DFT results

Task: estimate the r2SCAN result for trigonal SrMgBiH in P-3m1, trigonal.
Answer: magnetic moment 0.00 μB per atom

Q: What does HSE06 give for monoclinic Hg3Ta2F12 in C2/m, monoclinic?
A: The magnetic moment is 0.00 μB per atom.

Q: What does r2SCAN give for cubic In3Pb in Pm-3m, cubic?
A: The magnetic moment is 0.00 μB per atom.

Task: estimate the r2SCAN result for SrSiN2 in Pna21.
Answer: magnetic moment 0.00 μB per atom

Task: estimate the r2SCAN result for orthorhombic dithallium tritelluride in Pnma, orthorhombic.
Answer: magnetic moment 0.00 μB per atom

Q: What does HSE06 give for Y2MoO6 in I41/acd?
A: The magnetic moment is 0.00 μB per atom.

Task: estimate the r2SCAN+rVV10 result for triclinic BiAuBr6 in P-1, triclinic.
Answer: magnetic moment 0.00 μB per atom

Q: What does r2SCAN give for Zn2(SO4)S in C2/m?
A: The magnetic moment is 0.00 μB per atom.

Task: estimate the r2SCAN result for tetragonal LuNi4P2 in P42/mnm, tetragonal.
Answer: magnetic moment 0.00 μB per atom

Q: What does r2SCAN+rVV10 give for epsilon-dititanium nitride?
A: The magnetic moment is 0.00 μB per atom.

Q: What does r2SCAN give for hexagonal Sc5Tl3 in P63/mcm, hexagonal?
A: The magnetic moment is 0.00 μB per atom.

Q: What does r2SCAN give for cubic NaSrHfSbO6 in F-43m, cubic?
A: The magnetic moment is 0.00 μB per atom.

Task: estimate the r2SCAN result for rhombohedral silver iodide in R3m, rhombohedral.
Answer: magnetic moment 0.00 μB per atom

Q: What does rev-vdW-DF2 give for ScAlSe3 in Pm?
A: The magnetic moment is 0.00 μB per atom.

Q: What does r2SCAN give for monoclinic RbScAs2O7 in P21/c, monoclinic?
A: The magnetic moment is 0.00 μB per atom.

Q: What does r2SCAN+rVV10 give for tetragonal ScCu2Si2 in I4/mmm, tetragonal?
A: The magnetic moment is 0.00 μB per atom.